DFT results

ordered PbHf0.5Ti0.5O3 (space group R3m, no. 160), under biaxial strain of +0.5% in the (11-20) plane
functional: PET-OMat-S (machine-learned potential)
strain energy: 0.416 meV/atom
direction-averaged in-plane stress σip (positive for tension): 0.972 GPa

CdMgGa4O8 (space group F-43m), +2% biaxial strain in the (001) plane, other dimensions held
functional: SevenNet-0 (machine-learned potential)
strain energy: 9.151 meV/atom
direction-averaged in-plane stress σip (positive for tension): 6.127 GPa

CuAu-ordered InGaSb2 (space group P-4m2), -0.8% uniaxial strain along [100]
functional: PET-OMat-S (machine-learned potential)
strain energy: 0.375 meV/atom
uniaxial stress (tension positive): -0.449 GPa

yttrium scandium nitride (YSc2N3) (space group C2/m, no. 12), (001) biaxial strain, ε∥ = +1.5%, ε⊥ = 0
functional: GGA-PBE
strain energy: 7.801 meV/atom
direction-averaged in-plane stress σip (positive for tension): 6.411 GPa

LiInW2O8 (space group C2/c), +1.5% shear strain between [100] and [010]
functional: PET-OMat-S (machine-learned potential)
strain energy: 0.338 meV/atom
stress in shear: 0.583 GPa

titanium tungsten oxide (TiWO5) (space group Pmn2_1, no. 31), (100) biaxial strain, ε∥ = +1.5%, ε⊥ = 0
functional: PET-OMat-S (machine-learned potential)
strain energy: 5.972 meV/atom
direction-averaged in-plane stress σip (positive for tension): 4.386 GPa

As2S3, two-dimensional structure, uniaxial ΔL/L0 = +1% along the in-plane direction orthogonal to a shortest lattice vector
functional: PBEsol+D3
strain energy: 0.440 meV/atom
uniaxial stress (tension positive): 0.355 N/m

GaIn2As2Sb (space group Imm2, no. 44), under biaxial strain of -1.5% in the (001) plane
functional: GGA-PBE
strain energy: 3.149 meV/atom
direction-averaged in-plane stress σip (positive for tension): -1.123 GPa

ordered BaZr0.5Ti0.5O3 (space group Fm-3m, no. 225), (001) biaxial strain, ε∥ = +4.5%, ε⊥ = 0
functional: PET-OMAD-S+D3(BJ) (machine-learned potential)
strain energy: 59.81 meV/atom
direction-averaged in-plane stress σip (positive for tension): 14.35 GPa

Co-Ni-Al compound CoNiAl2 (space group P4/mmm, no. 123), [100]–[001] shear strain: +1.5%
functional: SevenNet-l3i5 (machine-learned potential)
strain energy: 0.717 meV/atom
stress in shear: 1.284 GPa

cubic TiBaO3 (space group Pm-3m, no. 221), under biaxial strain of -0.8% in the (001) plane
functional: PET-OMat-S (machine-learned potential)
strain energy: 1.627 meV/atom
direction-averaged in-plane stress σip (positive for tension): -2.521 GPa

ScTeCl, two-dimensional structure, uniaxial strain of -2% parallel to the shortest primitive vector
functional: PET-OMAD-S (machine-learned potential)
strain energy: 0.837 meV/atom
uniaxial stress (tension positive): -0.310 N/m

tungsten nitride (WN) (space group P6_3/mmc, no. 194), under biaxial strain of -4.5% in the (0001) plane
functional: PET-OMat-S (machine-learned potential)
strain energy: 114.4 meV/atom
direction-averaged in-plane stress σip (positive for tension): -42.91 GPa

polar orthorhombic ZrO2, under biaxial strain of -1% in the (001) plane
functional: GGA-PBEsol
strain energy: 3.455 meV/atom
direction-averaged in-plane stress σip (positive for tension): -4.634 GPa

Mg2TiGeO6 (space group R3), +1.6% uniaxial strain along [0001], other dimensions held
functional: MACE-MPA-0 (machine-learned potential)
strain energy: 2.016 meV/atom
uniaxial stress (tension positive): 3.892 GPa

FeNiHf2O6 (space group R3), +4.5% biaxial strain in the (0001) plane
functional: GGA-PBEsol
remark: doubtful
strain energy: 47.27 meV/atom

strontium lutetium copper sulfide (SrLuCuS3) (space group Cmcm, no. 63), under biaxial strain of +1.5% in the (001) plane
functional: GGA-PBE
strain energy: 3.604 meV/atom
direction-averaged in-plane stress σip (positive for tension): 1.901 GPa

titanium molybdenum carbide (TiMo2C3) (space group P-6m2, no. 187), (0001) biaxial strain, ε∥ = +4.5%, ε⊥ = 0
functional: SevenNet-l3i5 (machine-learned potential)
strain energy: 87.87 meV/atom
direction-averaged in-plane stress σip (positive for tension): 26.79 GPa

In2CuGeO6 (space group P-6m2, no. 187), (0001) biaxial strain, ε∥ = +2.4%, ε⊥ = 0
functional: CHGNet 0.3.0 (machine-learned potential)
strain energy: 13.10 meV/atom
direction-averaged in-plane stress σip (positive for tension): 6.596 GPa

V6O13 (space group C2/m), -1.5% biaxial strain in the (001) plane, other dimensions held
functional: CHGNet 0.3.0 (machine-learned potential)
strain energy: 5.470 meV/atom
direction-averaged in-plane stress σip (positive for tension): -4.917 GPa

wurtzite CdSe (space group P63mc), +2% uniaxial strain along [0001]
functional: GGA-PBE
strain energy: 2.148 meV/atom
uniaxial stress (tension positive): 1.154 GPa

calcium boride (CaB6) (space group Pm-3m, no. 221), ε_[001] = -0.75%, uniaxial
functional: DFT-LDA
strain energy: 0.790 meV/atom
uniaxial stress (tension positive): -3.498 GPa

vanadium chloride (VCl2) (space group C2/m, no. 12), [010]–[001] shear strain: +4.5%
functional: PET-OMat-S+D3(BJ) (machine-learned potential)
remark: doubtful: it relaxed to a cell whose proportions differ from the given one's by over 8%
strain energy: 0.959 meV/atom
stress in shear: 0.350 GPa

Zn7S2Se5 (space group R3m, no. 160), ε_[0001] = +0.75%, uniaxial
functional: Stillinger-Weber (force field)
strain energy: 0.348 meV/atom
uniaxial stress (tension positive): 0.680 GPa

In3P2As (space group P3m1, no. 156), under biaxial strain of +1.5% in the (0001) plane
functional: PET-OMat-S+D3(BJ) (machine-learned potential)
strain energy: 4.438 meV/atom
direction-averaged in-plane stress σip (positive for tension): 1.789 GPa

GaLiAsCl (space group I2_12_12_1, no. 24), (010) biaxial strain, ε∥ = +2%, ε⊥ = 0
functional: RPBE
strain energy: 2.743 meV/atom
direction-averaged in-plane stress σip (positive for tension): 0.791 GPa

In3PAsSb (space group Cm, no. 8), under biaxial strain of +1.2% in the (100) plane
functional: SevenNet-l3i5 (machine-learned potential)
strain energy: 2.276 meV/atom
direction-averaged in-plane stress σip (positive for tension): 0.987 GPa

scandium indium nitride (ScIn2N3) (space group Cmc2_1, no. 36), ε_[001] = -0.5%, uniaxial
functional: GGA-PBEsol
strain energy: 0.114 meV/atom
uniaxial stress (tension positive): -0.491 GPa

lanthanum gold cadmium germanide (La2Au4CdGe) (space group R-3m, no. 166), under biaxial strain of +2.4% in the (10-10) plane
functional: PET-OMat-S (machine-learned potential)
strain energy: 5.308 meV/atom
direction-averaged in-plane stress σip (positive for tension): 1.515 GPa

thiospinel Ni2CoS4, (001) biaxial strain, ε∥ = +2.4%, ε⊥ = 0
functional: PET-OMAD-S (machine-learned potential)
strain energy: 17.32 meV/atom
direction-averaged in-plane stress σip (positive for tension): 7.417 GPa

beta-MnO2 (space group P4_2/mnm, no. 136), ε_[110] = +0.75%, uniaxial
functional: PET-OMat-S (machine-learned potential)
strain energy: 0.629 meV/atom
uniaxial stress (tension positive): 2.711 GPa

ordered Hf0.4Ti0.6N (space group R-3m, no. 166), ε_[0001] = -1%, uniaxial
functional: PET-OMAD-S (machine-learned potential)
strain energy: 1.003 meV/atom
uniaxial stress (tension positive): -3.138 GPa